Calculated properties

Within DFT-PBEsol, AuBiPb (No. 156) (+2% biaxial strain in the (0001) plane, other dimensions held) is found to have a theoretical band gap of 0.00 eV.
BaVF6 (R-3m) was studied in DFT-PBEsol, where its theoretical band gap equals 0.00 eV.
Within GW (G0W0 from r²SCAN), Br5In2K3 (No. 139) (-1.2% biaxial strain in the (100) plane) is found to have a theoretical band gap of 2.98 eV.
Kr (Fm-3m) was studied in QSGW, where its theoretical band gap equals 12.47 eV. Experimentally, Kr (solid, Fm-3m) has a band gap of 11.7 eV.